Crystal & Symmetry & System & Method & Remark & Result \\
\hline
Hf$_3$SSe$_2$Te$_3$ & Cm & two-dimensional (2D) nanosheet, 2 layers & PBE+D3(BJ) & - & average DOS within approximately ±0.2 eV of the Fermi level 0.217 states/eV per atom \\
CoNiSi$_2$ (010) & Pmc2$_1$ & 17.3 Å film & LDA & - & average DOS within approximately ±0.2 eV of the Fermi level 0.415 states/eV per atom \\
Al$_2$CS & R3m & - & LDA & - & average DOS within approximately ±0.2 eV of the Fermi level 0.132 states/eV per atom \\
Pt3Au & C2/c & (001) surface, 4.6 Å film & PBEsol & doubtful & average DOS within approximately ±0.2 eV of the Fermi level 1.456 states/eV per atom \\
LiAlSi & P4/nmm & (001) surface, 13.2 Å film & rev-vdW-DF2 & - & average DOS within approximately ±0.2 eV of the Fermi level 0.150 states/eV per atom \\
Mg & R-3m & (11-20) surface, 9.6 Å film & LDA & - & average DOS within approximately ±0.2 eV of the Fermi level 0.491 states/eV per atom \\
CaPd$_2$As$_2$ & I4/mmm & - & PBE & - & average DOS within approximately ±0.2 eV of the Fermi level 0.391 states/eV per atom \\
V2MnCo & P4/mmm & (110) surface, 4.0 Å film & r2SCAN & doubtful & average DOS within approximately ±0.2 eV of the Fermi level 0.782 states/eV per atom; largest atomic spin magnetic moment 2.430 Bohr magnetons \\
Cr (chromium) & - & (001)-oriented slab, about 10 Å thick, with Ni for the outermost Cr & PBE & doubtful & average DOS within approximately ±0.2 eV of the Fermi level 1.167 states/eV per atom; spin polarization near E$_F$ 25.91 %; largest atomic spin magnetic moment 1.289 Bohr magnetons \\
Sr$_2$Pt$_2$Cd & Immm & - & PBE & - & average DOS within approximately ±0.2 eV of the Fermi level 0.442 states/eV per atom \\
Td-tungsten ditelluride & - & two-dimensional (2D) nanosheet, 2 layers & PBE+D3(BJ) & - & average DOS within approximately ±0.2 eV of the Fermi level 0.192 states/eV per atom \\
PdNiGeSi (100) & Pmn2$_1$ & 7.0 Å film & PBE & - & average DOS within approximately ±0.2 eV of the Fermi level 0.382 states/eV per atom \\
Ta (tantalum) & - & (110)-oriented slab, about 14 Å thick & PBE & - & average DOS within approximately ±0.2 eV of the Fermi level 1.241 states/eV per atom \\
CoHf & - & (110)-oriented slab, about 9 Å thick & PBEsol & - & average DOS within approximately ±0.2 eV of the Fermi level 0.674 states/eV per atom \\
NbC & F-43m & (110) surface, 6.8 Å film & LDA & - & average DOS within approximately ±0.2 eV of the Fermi level 0.332 states/eV per atom \\
W$_2$Ga$_5$ & - & (100)-oriented slab, about 14 Å thick, with Si for the outermost Ga & PBEsol & - & average DOS within approximately ±0.2 eV of the Fermi level 0.494 states/eV per atom \\